Computed values

With HSE06, we obtain for neutral V_N (site 1 of 4) in NbTi4CN4 (R3m, #160) (40-atom cell) a density of states within about 0.4 eV of the Fermi level of 0.294 states/eV per atom.
With HSEsol, we obtain for the (11-20) surface of RbMgSbBr6 (P312) (14.1 Å film) a calculated smallest direct gap of 3.712 eV.
Calculations on ZnTiHfN (Cmcm, #63) with r²SCAN+rVV10 yield a density of states within about 0.4 eV of the Fermi level of 0.404 states/eV per atom.
With PBEsol+DMFT, we obtain for AlMnSi (I4mm, #107) a largest lasting moment of a d shell in the paramagnet of 0.053 μB and a largest instantaneous moment of a d shell of 1.735 μB.